Task: estimate the PBEsol result for the band of the C-H stretch of CH bonded to two C and O (2 modes per cell) at the reacting site after the step O-SiMe3* + [AlMe2(OiPr)]2 → O-Al2Me3(OiPr)2* + SiMe4 (earlier: SiMe3(NMe2) binds at O-H and loses NMe2 as HNMe2) on OH-terminated α-cristobalite SiO2(101) with 4.9 single Si-OH groups per nm² (1.6 nm² cell) (remark: not checked against measurements; the product may have lower forms; rough, from few k-points).
Answer: infrared intensity (per cell, summed over both in-plane directions) 1.3 km/mol